trigonal InAl$_5$P$_4$Sb$_2$ [P3m1], Se at the Sb position (next to 1 Al and 3 In), 1 in 6
functional: r²SCAN
length of lattice vector a: 4.029 Å
c-axis length: 20.20 Å
avg. dopant–NN distance (4 neighbors): 2.636 Å
volume change per atom: -1.460 %

rhombohedral Ga$_7$P$_2$As$_3$Sb$_2$ [R3m], N at the P position (site 1 of 2), 25% N
functional: r²SCAN
length of lattice vector a: 4.034 Å
c-axis length: 68.95 Å
avg. dopant–NN distance (4 neighbors): 2.271 Å
volume change per atom: -2.575 %

orthorhombic MgGa [Cmcm], Pb at the Mg position, 1 in 12
functional: r²SCAN
length of lattice vector a: 4.074 Å
cell parameter along the b axis: 9.682 Å
c-axis length: 4.098 Å
avg. dopant–NN distance (7 neighbors): 2.997 Å
volume change per atom: 2.755 %

LaIrPdAs2 [P4/nmm], Sr substituting for La, 1 in 8
functional: r²SCAN
length of lattice vector a: 4.429 Å
c-axis length: 9.823 Å
avg. dopant–NN distance (18 neighbors): 3.385 Å
volume change per atom: 0.127 %

tetragonal Co$_2$NiAg [I4/mmm]
functional: PBEsol
length of lattice vector a: 3.574 Å
c-axis length: 7.516 Å
crystallographic density D$_x$: 9.840 g/cm^3
avg. NN distance r$_{NN}$: 2.527 Å
minimum nearest-neighbour distance: 2.527 Å

rhombohedral CaSnO$_3$ [R$\bar{3}$], Pd at the Sn position, 1 in 8
functional: r²SCAN
length of lattice vector a: 5.485 Å
c-axis length: 15.27 Å
avg. dopant–NN distance (6 neighbors): 2.030 Å
volume change per atom: -0.789 %

tetragonal TiRh$_2$Ni [P4/mmm], Cu at the Ni position, 1 in 8
functional: r²SCAN
length of lattice vector a: 3.837 Å
c-axis length: 3.579 Å
avg. dopant–NN distance (12 neighbors): 2.668 Å
volume change per atom: 0.312 %

monoclinic PbCd$_3$Se$_4$ [Pm], As at the Se position (site 1 of 4), 25% As
functional: r²SCAN
length of lattice vector a: 7.313 Å
cell parameter along the b axis: 4.333 Å
c-axis length: 7.681 Å
avg. dopant–NN distance (4 neighbors): 2.688 Å
volume change per atom: -0.466 %

cubic MgV$_4$S$_8$ [F$\bar{4}$3m]
functional: r²SCAN
length of lattice vector a: 9.869 Å

AgCuAl2Te4 [I-4], P substituting for Te, 1 in 16
functional: r²SCAN
length of lattice vector a: 6.130 Å
c-axis length: 12.08 Å
avg. dopant–NN distance (4 neighbors): 2.339 Å
volume change per atom: -2.245 %

zircon-type LuVO4 [I41/amd], Ga substituting for V, 1 in 6
functional: r²SCAN
length of lattice vector a: 7.016 Å
c-axis length: 6.272 Å
avg. dopant–NN distance (4 neighbors): 1.816 Å
volume change per atom: 0.926 %

monoclinic Li$_3$PSSe$_3$ [Cm]
functional: HSE06
length of lattice vector a: 8.217 Å
cell parameter along the b axis: 8.236 Å
c-axis length: 6.578 Å
crystallographic density D$_x$: 3.021 g/cm^3
avg. NN distance r$_{NN}$: 2.258 Å
average distance d$_{avg}$ from P to the 4 nearest atoms: 2.165 Å